Simulation summary

* MoZrN2 in P-3m1, P = 7.5 GPa: DFT-PBEsol a-axis lattice constant 2.907 Å, unit-cell edge length c 5.777 Å, calculated density 8.452 g/cc, mean NN distance 2.188 Å, minimum first-shell distance around N 2.162 Å, largest N–ligand distance in the first coordination shell 2.268 Å
* YAlO3 in Imma, -0.75% uniaxial strain along [001]: DFT-PBEsol a-axis lattice constant 5.200 Å, unit-cell edge length b 7.431 Å, unit-cell edge length c 5.198 Å, calculated density 5.419 g/cc, mean NN distance 1.950 Å, minimum first-shell distance around Y 2.210 Å [lab value: unstrained YAlO3 (Pnma): density = 5.37 g/cm³ (298 K, Ce-activated)]
* LuRbAsI in R3m, P = 1 GPa: DFT-PBEsol a-axis lattice constant 4.221 Å, unit-cell edge length c 24.75 Å, calculated density 6.029 g/cc, mean NN distance 2.992 Å, minimum first-shell distance around Lu 2.711 Å, largest Lu–ligand distance in the first coordination shell 2.711 Å
* Al2TaNbN4O2 in P1: DFT-PBE a-axis lattice constant 5.451 Å, unit-cell edge length b 5.833 Å, unit-cell edge length c 5.842 Å, calculated density 4.170 g/cc, mean NN distance 1.837 Å, minimum first-shell distance around Al 1.770 Å